Crystal	Symmetry	System	Method	Remark	Result
Sr4Pd4Sb3As	Imm2	-	PET-OMAD-S (machine-learned potential)	-	bulk modulus 59 GPa
BaRhO6I	P312	shear strain of +4.5% between the [11-20] and [0001] directions	PBEsol	without LO-TO splitting	highest zone-center phonon frequency 653 cm-1
Y2SbTe	R3m	-	vdW-DF-cx	-	formation energy -1.29 eV/atom
Ta2Si3C4Ge	I-4m2	(110) in-plane biaxial strain of -1.5%	r2SCAN	-	volume 13.5 Å³/atom
Y2ScAlO6	C2/m	-	SevenNet-0 (machine-learned potential)	-	formation energy -3.41 eV/atom
BaTiS3	Cmmm	-	r2SCAN	-	formation energy -1.90 eV/atom
L12 ScRh3	-	cell parameters taken from TaRh3	PBEsol	-	lowest optical phonon at the zone centre (negative if imaginary) 162.3 cm⁻¹
CsKLi2Te2	P4mm	-	AM05	-	volume 33.3 Å³/atom